The Al–Au complex (Al(Si)–Au(Si)) in Si (spin-polarized, total moment 2 μB at charge state 0 and 1 μB at charge state -1) was studied in r²SCAN (remark: the spin is unsure; a lower electronic state was found; from an extrapolated curve; such barriers missed their lab check, and real ones can be far lower), where its classical capture barrier from the configuration-coordinate curves (electron capture at charge 0) equals 0.46 eV and its classical capture barrier from the configuration-coordinate curves (hole capture at charge -1) equals 0.25 eV.
An interstitial Au atom in β-Si3N4 (spin-polarized, total moment 0 μB at charge state +1 and 1 μB at charge state 0) was studied in r²SCAN (remark: such barriers missed their lab check, and real ones can be far lower), where its classical capture barrier from the configuration-coordinate curves (electron capture at charge +1) equals 0.64 eV, its Marcus capture barrier (electron capture at charge +1) equals 0.66 eV, its classical capture barrier from the configuration-coordinate curves (hole capture at charge 0) equals 0.96 eV and its Marcus capture barrier (hole capture at charge 0) equals 0.69 eV.
Within HSE06, a Co-for-Si substitution in zinc-blende Si0.5Ge0.5 (ordered alloy, total magnetic moment 1 μB for q = 0 and 2 μB for q = -1) (remark: may be a broken-symmetry spin state; the carrier changes its orbital on the way; from an extrapolated curve; such barriers missed their lab check, and real ones can be far lower) is found to have a classical capture barrier from the configuration-coordinate curves (electron capture at charge 0) of 1.63 eV.
Within HSE06, a Hg-for-Ga substitution in GaN (spin-polarized, total moment 1 μB at charge state 0 and 0 μB at charge state -1) (remark: such barriers missed their lab check, and real ones can be far lower) is found to have a classical capture barrier from the configuration-coordinate curves (electron capture at charge 0) of 1.85 eV and a Marcus capture barrier (hole capture at charge -1) of 0.06 eV.
Within HSE06, a substitutional Mn dopant in Ge (spin-polarized, total moment 4 μB at charge state -1 and 5 μB at charge state -2) (remark: from an extrapolated curve; such barriers missed their lab check, and real ones can be far lower) is found to have a classical capture barrier from the configuration-coordinate curves (hole capture at charge -2) of 0.72 eV.
An Ag-for-Si substitution in 4H-SiC (at the h site of Si, total magnetic moment 1 μ_B for q = -2 and 0 μ_B for q = -3, metastable configuration for q = -3) was studied in HSE06 (remark: such barriers missed their lab check, and real ones can be far lower), where its classical capture barrier from the configuration-coordinate curves (electron capture at charge -2) equals 0.11 eV and its Marcus capture barrier (electron capture at charge -2) equals 0.12 eV.
Within r²SCAN, an Os-for-Zr substitution in monoclinic ZrO2 (total spin moment of 0 μB in the -2 charge state and 1 μB in the -3 charge state, with a metastable structure in the -2 charge state) (remark: a lower electronic state was found; one charge is never the lowest (negative U); the host also self-traps holes; from an extrapolated curve; such barriers missed their lab check, and real ones can be far lower) is found to have a classical capture barrier from the configuration-coordinate curves (hole capture at charge -3) of 1.45 eV.
An O-site vacancy in InGaZnO4 [No. 10] (cation-ordered structure, O site coordinated by 3 In + 1 Zn, average distance 2.12 Å, total magnetic moment 0 μB for q = +2 and 1 μB for q = +1, metastable configuration for q = +2) was studied in HISS (remark: one charge is never the lowest (negative U); such barriers missed their lab check, and real ones can be far lower), where its classical capture barrier from the configuration-coordinate curves (hole capture at charge +1) equals 1.22 eV.